Computed values

compound, symmetry, theory, remark, result, measured
BiAuF₈, P2₁/m, hybrid DFT (HSE06), -, calculated lowest direct bandgap 2.70 eV; bandgap calculated with spin–orbit coupling (SOC) 2.74 eV; calculated direct band gap with SOC 2.76 eV, -
La2(CN2)NCl, Cmmm, hybrid DFT (HSE06), -, calculated lowest direct bandgap 3.42 eV; bandgap calculated with spin–orbit coupling (SOC) 2.74 eV, -
Li₄PtGaO₆, C2, hybrid DFT (HSE06), -, calculated lowest direct bandgap 0.33 eV, -
KNpO₃, Pnma, hybrid DFT (HSE06), -, calculated lowest direct bandgap 2.72 eV, -
LiPrO₂, P2₁/c, hybrid DFT (HSE06), 4f levels left out, calculated lowest direct bandgap 5.27 eV, -
Cs2LaPuS4, P2/m, hybrid DFT (HSE06), -, calculated lowest direct bandgap 2.12 eV, -
MnAl2Se2S2, C2, hybrid DFT (HSE06), -, calculated lowest direct bandgap 3.68 eV, -
CsTl₄Br₅, Immm, r2SCAN+rVV10, -, calculated lowest direct bandgap 2.84 eV; bandgap calculated with spin–orbit coupling (SOC) 2.53 eV, -
LiCmW₂O₈, P1̄, hybrid DFT (HSE06), -, calculated lowest direct bandgap 4.75 eV; bandgap calculated with spin–orbit coupling (SOC) 4.03 eV, -
Na₄AgBr₅, Immm, hybrid DFT (HSE06), -, calculated lowest direct bandgap 4.08 eV; bandgap calculated with spin–orbit coupling (SOC) 3.74 eV, -
Li₂CeNiO₄, I4̄m2, hybrid DFT (HSE06), -, calculated lowest direct bandgap 3.95 eV, -
TlCdBr₂Cl, P4/mmm, hybrid DFT (HSE06), -, calculated lowest direct bandgap 3.21 eV; bandgap calculated with spin–orbit coupling (SOC) 2.32 eV; calculated direct band gap with SOC 3.04 eV, -
Na₂CuSiS₄, I4̄, hybrid DFT (HSE06), -, calculated lowest direct bandgap 1.84 eV, -
PdF₂ (palladium difluoride), Pbca, hybrid DFT (HSE06), -, calculated lowest direct bandgap 2.74 eV; bandgap calculated with spin–orbit coupling (SOC) 2.65 eV, -
AgV₂(P₂O₇)₂, P1̄, hybrid DFT (HSE06), -, calculated lowest direct bandgap 1.59 eV, -
ordered Rb₀.₅K₀.₅CuF₄, I4̄, hybrid DFT (HSE06), -, calculated lowest direct bandgap 3.91 eV; bandgap calculated with spin–orbit coupling (SOC) 3.88 eV, -
C₈H₅F₆NO₄S₂, Fdd2, r2SCAN+rVV10, -, calculated lowest direct bandgap 4.61 eV, -
CuScSe2, P21/c, DFT (r2SCAN), -, calculated lowest direct bandgap 0.93 eV, -
Cu2ZnSnSe3S, P1, hybrid DFT (HSE06), -, calculated lowest direct bandgap 0.91 eV; bandgap calculated with spin–orbit coupling (SOC) 0.86 eV; calculated direct band gap with SOC 0.86 eV, "Cu2ZnSn(S0.25Se0.75)4 (alloy, kesterite, I-4): optical gap = 1.1 eV (film, solar cell absorber, S/(S+Se) ratio by EDS, external quantum efficiency)"
Na3Ce2Cl8, C2/m, hybrid DFT (HSE06), -, calculated lowest direct bandgap 0.40 eV, -
Li₃CrH₇, Cm, hybrid DFT (HSE06), -, calculated lowest direct bandgap 3.99 eV, -
KSO₂Br, Pmmn, hybrid DFT (HSE06), -, calculated lowest direct bandgap 2.70 eV; bandgap calculated with spin–orbit coupling (SOC) 2.66 eV, -
SrAg₂SiSeS₃, P1, hybrid DFT (HSE06), -, calculated lowest direct bandgap 1.97 eV; bandgap calculated with spin–orbit coupling (SOC) 1.53 eV, -
TlAgMnCl₅, P1̄, hybrid DFT (HSE06), -, calculated lowest direct bandgap 0.65 eV; bandgap calculated with spin–orbit coupling (SOC) 0.60 eV, -